Calculated properties

Pd3InAs (space group P1, no. 1), Hg_In center (site 1 of 2), 1/6 substitution / PET-OMAD-S (machine-learned potential) / substitution energy E_sub 0.84 eV
B2 CoFe (space group Pm-3m, no. 221) / WC / near-Fermi-level density of states (DOS, window half-width ≈ 0.4 eV) 0.879 states/eV per atom / spin polarization near the Fermi level -62.90 % / highest spin magnetic moment among all atomic sites 2.710 Bohr magnetons [experimental value: ordered moment = 3 μB (CuZn type, for Fe, ordered state)]
Mg2LaAs2, (10-11)-oriented slab, around 10 Å in thickness, indices relative to the ordered structure's axes / WC / WF 4.32 eV
Nb2Pd9Sb (space group P4/mmm) / r2SCAN+SOC / near-Fermi-level density of states (DOS, window half-width ≈ 0.4 eV) 0.635 states/eV per atom
In7As2Sb5 (space group P1, no. 1), Se_As center (site 2 of 2), 1/4 substitution / r2SCAN (remark: doubtful) / substitution energy E_sub -0.12 eV
CdBiSb (space group P3m1) / PBEsol / cell length a 4.284 Å / lattice parameter c 5.392 Å / ρ 8.587 g cm⁻³ / avg. NN distance rNN 3.012 Å / separation of the closest pair of atoms 2.973 Å
Ba4NiPt7P12 (space group P-1, no. 2) / PET-OMat-S (machine-learned potential) / transverse wave speed cT in a polycrystalline solid 2.219 km s⁻¹ / Debye temperature from elastic constants 260.8 K
NbNiSi2 (space group P4/nmm), neutral Si vacancy (8-fold site), 32-atom cell, from the pure elements / PET-OMat-S (machine-learned potential) / formation energy E_f 2.10 eV